DFT results

| compound | symmetry | case | method | remark | valence band maximum below the vacuum level [eV] | experiment |
|---|---|---|---|---|---|---|
| calcium fluoride | - | film, in (010) orientation,, about 8 Å thick, with Br for the outermost F | DFT-LDA | - | 6.15 | - |
| hexagonal hafnium carbide (0001) surface | No. 194 | 4.6 Å film | DFT (PBEsol) | - | 4.00 | - |
| aluminum nitride (10$\bar{1}$0) surface | - | 5.4 Å film | PBEsol+D3(BJ) | - | 5.76 | AlN (P63mc): ionisation energy = 9.5 eV (air-exposed epitaxial film, unchanged after sputter and anneal, synchrotron ARUPS) |
| chalcopyrite AgGaS2 | I-42d | (110) surface, 6.1 Å film | r2SCAN meta-GGA | - | 6.17 | - |
| chalcopyrite copper gallium diselenide (110) surface | No. 122 | 5.9 Å film | r2SCAN meta-GGA | - | 5.49 | - |
| monoclinic germanium phosphide | No. 12 | 2D slab, 2 layers | PBE0@PBE | - | 5.75 | - |
| rhombohedral silver bismuth sulfide (11$\bar{2}$0) surface | No. 166 | 4.1 Å film | HSE06 hybrid DFT | - | 5.85 | - |
| monoclinic Bi$_2$InSbTe$_6$ | No. 6 | 2D slab, 2 layers | DFT-LDA | doubtful | 5.21 | - |
| rutile zinc fluoride (001) surface | - | 7.8 Å film | DFT (PBEsol) | - | 7.49 | - |
| trigonal AuGe$_2$SbTe$_5$ (11$\bar{2}$0) surface | No. 156 | 6.5 Å film | DFT (PBEsol) | - | 4.46 | - |
| trigonal AlGaN$_2$ (11$\bar{2}$0) surface | No. 156 | 4.8 Å film | DFT (PBE) | - | 5.44 | - |
| ferroelectric lithium niobate (11$\bar{2}$0) surface | - | 5.1 Å film | HSE06@PBE | - | 7.51 | - |